Crystal  Symmetry  System  Functional  Remark  Result
InF3(01-12)  -  reaction InBr3* → In vacancy + InBr3(g) at a top In atom (originally bonded to 6 F), 1.17 nm² cell  r2SCAN+rVV10  not checked against measurements; a state may be metastable  desorption energy (E$_{des}$) of the etch product 3.11 eV
an isolated pair of neutral He and Pd atoms  -  lowest electronic state found, head-on collision, by centre-of-mass energy  scalar-relativistic MP2  not checked against measurements  minimum interatomic separation R$_{min}$ in a collision at 1000 eV 0.2724 Å; minimum interatomic separation R$_{min}$ in a collision at 3000 eV 0.1534 Å
H-covered Si(001)-(2×1) with unrebonded SB step edges, apart from the reacting sites  -  reaction Br* + H* → HBr(g) (recombinative desorption) at two neighbouring atoms of a step's edge (Ge-Br and Ge-H), 4.73 nm² supercell  RPBE//r2SCAN+rVV10  r2SCAN+rVV10 missed its lab check on barriers; a spin crossing wasn't calculated; a state with two lone dangling bonds may have a lower, spin-polarized form; its electronic state is in doubt; the saddle may be that of another motion  energetic span of the reaction path, desorption included (largest rise from any state to a later one) 1.88 eV
a-SiO$_2$ (4.1 OH/nm²)  -  band of the antisymmetric C-H stretch of CH3 bonded to Si (4 modes per cell) at the reacting site after the step O-H* + O-SiMe2(NMe2)* → (O)2SiMe2* + HNMe2 (earlier: SiMe2(NMe2)2 binds at O-H and loses NMe2 as HNMe2), 1.5 nm² surface cell  GGA-PBEsol  such values missed their lab check in r2SCAN+rVV10; one small patch, and a learned potential made the glass; the product may have lower forms  ω$_{harm}$ (intensity-weighted mean) 3050 1/cm
gaseous SbH2(iPr)  -  name: dihydrido(isopropyl)antimony  B2GP-PLYP-D3(BJ)//ωB97X-D3(BJ)  not checked against measurements; the ion is at best metastable  EA_ad -0.70 eV; vertical photodetachment energy of the anion 0.45 eV
coherent, periodic (110) multilayer of perovskite-phase SrTiO$_3$ and BaZrO$_3$  -  1 and 1 cation planes in turn, stress-free, space group Fmm2, pseudocubic axes a ≤ b  r2SCAN+rVV10  not checked against measurements  lattice constant a 4.033 Å; lattice constant b 4.033 Å; lattice parameter c 4.132 Å; volume per formula unit 67.21 Å³; mean octahedron–anion–octahedron bond angle 170.0 degrees; max(abs(α − 90°), abs(β − 90°), abs(γ − 90°)) 0.1 degrees
gas-phase dissociative ionization e⁻ + Hf(NMe2)2(OH)2 → Hf(NMe2)(OH)2 + NMe2⁺ + 2 e⁻  -  -  ωB97M-V//ωB97X-D3(BJ)  not checked against measurements; a ground state's spin is unsure; the ion is taken intact, though it has a lower isomer  0 K thermochemical limit for the reaction 12.80 eV
O-covered Ir(111) (0.25 ML, fcc sites, 2×2)  -  surface Ir atom (bonded to H and 9 Ir, and to Si of the adsorbate; 1.1 Å below the adsorbate-free surface's top heavy atom) beside reacted SiH2 (split into SiH (on Ir and O) and H (on Ir)), coverage = 0.98/nm2  PBEsol ΔSCF on r2SCAN+rVV10 geometries  its lab check passed, but had no case like this; other products may be lower  Fermi-referenced Ir 4f7/2 XPS binding energy calibrated to a single measured peak 60.59 eV; Ir 4f7/2 CLS relative to the substrate component -0.22 eV
a-In–Ga–Zn–O with cation ratio In:Ga:Zn = 3:2:1  -  O atom (neighbours In at 2.07 Å (which has 4 O), In at 2.26 Å (6 O), In at 2.30 Å (5 O), In at 2.33 Å (5 O); 2.94 Å from the defect) at an O vacancy (charge +1; the missing O was bonded to 3 In; nearest metals In at 2.1 Å, In at 2.4 Å, In at 3.2 Å, In at 3.3 Å and Ga at 3.5 Å)  HSE06 on r2SCAN geometries  not checked against measurements; a learned potential made the glass; it may ionize in a larger cell; this form is never the stable one in HSE06  Fermi contact coupling A$_{iso}$ of ¹⁷O -115 MHz; smallest-magnitude principal value of the ¹⁷O hyperfine tensor -112 MHz; intermediate-magnitude principal value of the ¹⁷O hyperfine tensor -112 MHz; principal ¹⁷O HFCC (largest in magnitude) -122 MHz
reaction H2* + F* → HF* + H* on Si-terminated MnP-type RhSi(011) (axes b < a < c)  -  -  rev-vdW-DF2  not checked against measurements  reaction energy relative to isolated adsorbed species, without coadsorbate interactions 1.06 eV
ordered Hf$_{0.5}$Zr$_{0.5}$O$_2$  Pc  complex formed by a Ga atom occupying a Hf lattice site and a Si atom occupying a Hf lattice site (Ga$_{\mathrm{Hf}}$–Si$_{\mathrm{Hf}}$), -1 charge state, polar o-phase, Hf and Zr ordered on alternate (001) planes  r²SCAN  such values missed their lab check  O 1s XPS binding energy shift from the pristine host (initial-state approximation, one atom 0.8 Å away from the defect center) 0.47 eV; O 1s XPS binding energy shift from the pristine host (initial-state approximation, one atom 2.0 Å away from the defect center) 0.51 eV; O 1s XPS binding energy shift from the pristine host (initial-state approximation, one atom 2.3 Å away from the defect center) -0.15 eV; O 1s XPS binding energy shift from the pristine host (initial-state approximation, one atom 2.4 Å away from the defect center) -0.16 eV; O 1s XPS binding energy shift from the pristine host (initial-state approximation, one atom 2.6 Å away from the defect center) 0.42 eV; O 1s XPS binding energy shift from the pristine host (initial-state approximation, one atom 2.7 Å away from the defect center) -0.63 eV
interstitial H near the interface of SiO2 on the polar faces of 4H-SiC  -  4.7 Å into the 4H-SiC from interface 2, the C face, (000-1), of 4H-SiC against SiO2, bonded to 1 C + 1 Si at charge +1, bonded to 3 Si at charge -1  TASK  one site in one model; a metastable level in HSE06; the same calculation in HSE06 missed its lab check  E$_t$ − E$_v$ (+1/0), 4H-SiC 2.21 eV; E$_t$ − E$_v$ (0/-1), 4H-SiC 0.77 eV